Calculated properties

cubic Cu₃Ir (Pm-3m)
functional: RPBE
remark: doubtful: it includes the strain energy of another functional's geometry
enthalpy of mixing ΔH_mix with respect to pure Fm-3m iridium and Fm-3m copper: 124.9 meV per atom

cubic CuIr₃ (Pm-3m)
functional: RPBE
remark: doubtful: it includes the strain energy of another functional's geometry
enthalpy of mixing ΔH_mix with respect to pure Fm-3m iridium and Fm-3m copper: 213.3 meV per atom